Compound & Space group & Theory & Result \\
\hline
Sr$_{2}$ZnSbO$_{6}$ & R$\bar{3}$, No. 148 & r2SCAN & avg. Bader charge (Sr) 1.64 e; avg. Bader charge (Zn) 1.48 e; avg. Bader charge (Sb) 3.03 e; avg. Bader charge (O) -1.30 e \\
BiInSe2 & R-3m & r2SCAN+rVV10 & avg. Bader charge (Bi) 1.04 e; avg. Bader charge (In) 0.69 e; avg. Bader charge (Se) -0.86 e \\
Y$_{6}$AsP$_{2}$Se$_{3}$ & C2/m, No. 12 & r2SCAN & avg. Bader charge (Y) 1.78 e; avg. Bader charge (As) -1.96 e; avg. Bader charge (P) -2.08 e; avg. Bader charge (Se) -1.52 e \\
Rb2CdZn2S4 & C2/m & r2SCAN+rVV10 & avg. Bader charge (Rb) 0.81 e; avg. Bader charge (Cd) 0.97 e; avg. Bader charge (Zn) 0.92 e; avg. Bader charge (S) -1.11 e \\
C$_{8}$H$_{8}$ClNO & Cc, No. 9 & r2SCAN+rVV10 & avg. Bader charge (C) 0.23 e; avg. Bader charge (H) 0.13 e; avg. Bader charge (O) -1.25 e; avg. Bader charge (N) -1.37 e; avg. Bader charge (Cl) -0.29 e \\
BaSrPbMn$_{2}$Al$_{9}$O$_{20}$ & P1, No. 1 & r2SCAN+U & avg. Bader charge (Ba) 1.66 e; avg. Bader charge (Sr) 1.68 e; avg. Bader charge (Pb) 1.43 e; avg. Bader charge (Mn) 1.95 e; avg. Bader charge (Al) 2.57 e; avg. Bader charge (O) -1.59 e \\
CsAuCmTe$_{3}$ & Cmcm, No. 63 & r2SCAN+rVV10 & avg. Bader charge (Cs) 0.77 e; avg. Bader charge (Au) -0.38 e; ⟨q$_{Bader}$⟩(Cm) 1.60 e; avg. Bader charge (Te) -0.66 e \\
Y$_{5}$SiS$_{5}$ & C2/m, No. 12 & r2SCAN & avg. Bader charge (Y) 1.87 e; avg. Bader charge (Si) -2.10 e; avg. Bader charge (S) -1.45 e \\
TlSnBr2F & P21/m & r2SCAN+rVV10 & avg. Bader charge (Tl) 0.78 e; avg. Bader charge (Sn) 1.28 e; avg. Bader charge (Br) -0.63 e; avg. Bader charge (F) -0.79 e \\
Y$_{3}$Zn$_{8}$Ga$_{3}$ & Immm, No. 71 & r2SCAN & avg. Bader charge (Y) 1.64 e; avg. Bader charge (Zn) -0.45 e; avg. Bader charge (Ga) -0.45 e \\
YPdIn & Pnma & r2SCAN & avg. Bader charge (Y) 1.67 e; avg. Bader charge (Pd) -1.46 e; avg. Bader charge (In) -0.21 e \\
Ho$_{3}$FeB$_{7}$ & Cmcm, No. 63 & r2SCAN & avg. Bader charge (Ho) 1.54 e; avg. Bader charge (Fe) 0.38 e; avg. Bader charge (B) -0.71 e \\